Computed values

Crystal	Space group	System	Theory	Remark	Highest optical phonon frequency at Γ [cm⁻¹]
L10 NiFe	-	-	PBEsol	without LO-TO splitting	301
Hf₂S₃Se	-	nanosheet, +3% in-plane uniaxial strain perpendicular to the shortest lattice vector	PBE	without LO-TO splitting	309
Al₄NiRhMo₂	R3̄m	-	MACE-MPA-0 (machine-learned potential)	without LO-TO splitting	352
Al₃Ga₂As₄Sb	R3m	-	PBE	without LO-TO splitting	358